Calculated properties

## α-Al2O3 (0001) (hydroxylated, bridging OH: 15.3 nm⁻²), surface O atom (bonded to H and 2 Al, and to Hf of the adsorbate; level with the adsorbate-free surface's top heavy atom) beside the adsorbed product of the step O-H* + O-Hf(OH)3* → (O)2Hf(OH)2* + H2O (earlier: HfCl4 binds at O-H and loses Cl as HCl, then H2O replaces the grafted group's Cl with OH, releasing HCl (three times)), 0.73 nm⁻² coverage
r2SCAN on r2SCAN+rVV10 geometries results
remark: the product may have lower forms
initial-state Bader charge of O (no core hole): -1.46 e
Q_Bader of O (final state, incl. core-hole charge): -1.08 e

## 4H-silicon carbide [P63mc], Vac_Si-B_C complex, hexagonal C site plus cubic (k) Si site, M(q = -2) = 1 μ_B, M(q = -3) = 0 μ_B
HSE06 results
remark: the same atoms are lower as another defect; such values missed their lab check
energy released on relaxing charge state -2 from the equilibrium geometry of charge state -3 to its own: 0.31 eV
Huang–Rhys factor S for relaxation in charge state -2 from the geometry of charge state -3: 4.2
ħω_eff, charge state q = -2, along the -2/-3 configuration coordinate: 62 meV
energy released on relaxing charge state -3 from the equilibrium geometry of charge state -2 to its own: 0.34 eV
Huang–Rhys factor S for relaxation in charge state -3 from the geometry of charge state -2: 4.5
ħω_eff, charge state q = -3, along the -2/-3 configuration coordinate: 67 meV

## HZO [Pc], Ti_Hf-F_O complex, polar orthorhombic phase, Hf and Zr in alternate (001) planes, charge -1, spin 1, on the O site with 2 Hf and 1 Zr at a mean 2.11 Å, about C1 symmetry, nucleus: Zr with 7 O at 2.05 to 2.26 Å, 3.89 Å from the atom with the most spin
DD-PBE0 on HSE06 geometries results
net unpaired spin inside the atomic Voronoi polyhedron: 0.006 electrons

## the transition state of the gas-phase oxidative addition Ir(C2H4)(acac) + CH4 → IrH(C2H4)(acac)(CH3), singlet path, step 2 of 2; acac: acetylacetonate
ωB97X-D3(BJ) results
distance between the C and H atoms whose bond is broken in the reaction: 1.40 angstrom
MBO of the C–H bond that breaks in the reaction: 0.41
Ir-C internuclear distance for the bond formed in going from reactants to products: 2.16 angstrom
Mayer bond order of the new Ir–C bond made by the reaction: 0.64
Ir-H internuclear distance for the bond formed in going from reactants to products: 1.59 angstrom
Mayer bond order of the new Ir–H bond made by the reaction: 0.62

## α-quartz silica, Zr_Si-Zr_Si complex, charge +1, spin 1/2, about C1 symmetry, nucleus: Si with 4 O at 1.59 to 1.63 Å, 3.5 Å from the atom with the most spin
r2SCAN on HSE06 geometries results
net unpaired spin inside the atomic Voronoi polyhedron: 0.000 electrons

## AlH3I* → AlH2I* + H* over the clean Al-terminated D023-ZrAl3(110) surface
RPBE//rev-vdW-DF2 results
remark: this method puts whole depositions too far uphill
ΔE_r (each adsorbed species calculated separately): -0.27 eV

## vacancy-compensated Y-doped Pca2₁ ZrO2, Y on 12.5% of cation sites and vacancies on 3.12% of O sites, (001)-oriented film, ε = 0% (biaxial), one Zr28Y4O62 special quasirandom structure, monodomain, x1 along the long cell axis, x3 along P referenced to fluorite
LDA results
remark: not checked against measurements; a more distorted form of the stress-free polar phase is lower
substrate-clamped piezoelectric constant d33,f in the out-of-plane direction: -2.48 pm/V

## beryllium-doped GaAlAs2 (P-4m2) containing 3.4×10²⁰ cm⁻³ of substitutional Be_Al (3.12% of that sublattice), chemically ordered alloy, periodic neutral impurities, r2SCAN lattice of the undoped host, spin-orbit coupling neglected
TASK on r2SCAN geometries results
remark: the same calculation in HSE06 missed its lab check
Drude optical mass parallel to c for the rigid valence bands of the undoped host with the same number of holes: 0.460 m_e
optical mass m*_opt normal to c (undoped host, rigid bands, same hole concentration): 0.466 m_e

## the reaction hfac* + H2O2* → Hhfac* + OOH* on Cu(111), Hhfac: hexafluoroacetylacetone (enol), hfac: hexafluoroacetylacetonate
RPBE//rev-vdW-DF2 results
remark: a lower minimum lies just before the saddle
E_TS − E_IS, with the reactants adsorbed separately as the initial state: 0.02 eV

## thermal HfSi ALD (HfF4 → Si2H6) on the Si-terminated (210) face of HfSi (axis convention b < c < a), doses: 10 Pa for 2 s then 100 Pa for 10 s, with 5 s purges
a mean-field microkinetic model on optB88-vdW//rev-vdW-DF2 (worse than guessing on published processes) results
remark: this model missed its lab check; some by-products' volatility is assumed; no growth of HfSi; that may be false, as this functional puts deposition too far uphill
net number of Hf atoms deposited per unit area per cycle at 400 °C: 0.018 atoms/nm²
net number of Si atoms deposited per unit area per cycle at 400 °C: 0.036 atoms/nm²

## short-circuited Mo(110)/Pca2_1-ZrO2(001)/Mo(110) heterostructure, 8 cation planes thick, bcc Mo strained to fit the film, abrupt single-domain model, polarization counted from cubic fluorite, with 1/2 O added for each outermost cation at its top interface, polarized away from the top interface, at the interface that the polarization points away from
r2SCAN+rVV10 results
remark: not checked against measurements
interfacial separation (outermost film cations to first electrode plane): 3.02 angstrom
out-of-plane buckling of the electrode's atomic layer adjacent to the film: 0.37 angstrom
net Bader charge on the half of the electrode adjacent to the interface: 6.58 e/nm²
average Bader charge of the film's outermost O atoms: -1.23 e
maximum height of the film's O atoms above its outermost cation plane: 1.80 angstrom

## dissociation of adsorbed SiH3Cl into adsorbed SiH3 and adsorbed Cl on the Si-terminated (011) surface of IrSi (b < a < c setting) precovered with 7.6 Si per nm², supercell area of 1.57 nm²
harmonic transition-state theory on RPBE//rev-vdW-DF2 results
log10 of the reactive uptake coefficient per gas-surface collision at T = 300 °C: -11.4

## gas-phase protolysis TaHCp2Cl2 + HCl → TaCp2Cl3 + H2
transition-state theory with Eckart tunneling on ωB97M-V//ωB97X-D3(BJ) results
remark: this method missed its lab check on rates
base-10 logarithm of the high-pressure-limit probability of reaction per collision at 100 °C: -19.0
base-10 logarithm of the high-pressure-limit probability of reaction per collision at 200 °C: -15.9
base-10 logarithm of the high-pressure-limit probability of reaction per collision at 300 °C: -13.9
base-10 logarithm of the high-pressure-limit probability of reaction per collision at 400 °C: -12.5

## Ga vacancy near the Si3N4/Al0.25Ga0.75N interface, polar faces, 3.9 Å into Al0.25Ga0.75N from interface 2, N-polarity (000-1) face of Al0.25Ga0.75N touching Si3N4, 4 bonds to N
HISS results
remark: one site in one model; a nearby site is lower; a lower state of another sort isn't counted; the same calculation in HSE06 missed its lab check
energy of the 0/-1 transition level relative to the valence-band edge of Al0.25Ga0.75N: 2.15 eV

## (110) face of rutile TiO2 without adsorbates, ligand transfer O* + MoF6 → O-MoF5* + F*, which hands F to a top Ti atom (originally bonded to 5 O), 1.15 nm² supercell
RPBE//r2SCAN+rVV10 results
remark: not checked against measurements; sensitive to the slab's thickness
reaction energy referenced to the separated reactants: -0.59 eV
reaction energy from the separated reactants to the product, at the best site found: -0.66 eV

## ferroelectric orthorhombic hafnium oxide, Si_Hf-Al_Hf complex, charge 0, spin 1/2, about C1 symmetry, nucleus: Hf with 7 O at 2.04 to 2.25 Å, 2.25 Å from the atom with the most spin
PBEsol on HSE06 geometries results
remark: a lower, rearranged state exists; the electron may be partly the host's own; the isotropic part lacks core polarization
isotropic component of the ¹⁷⁷Hf hyperfine tensor: -11.2 MHz
¹⁷⁷Hf dipolar HFC A_dip (A∥ = A_iso + 2A_dip): -0.36 MHz